## ZnO [F-43m], (110) surface, 8.2 Å film
DFT-PBE results
ionization potential (IP): 5.97 eV
experiment: ZnO (P63mc): ionisation energy 7.3 eV (n-type, photoelectric emission)

## BaSeS3 [#11], (100) facet, thickness t = 5.4 Å
DFT-PBEsol results
ionization potential (IP): 5.09 eV

## rutile tin dioxide [#136], (100) facet, thickness t = 12.1 Å
DFT (LDA) results
ionization potential (IP): 8.51 eV
experiment: SnO2 (P42/mnm): ionisation energy 8.6 eV

## AlGa5P6 [#8], (010) facet, thickness t = 5.8 Å
DFT-PBEsol results
ionization potential (IP): 5.41 eV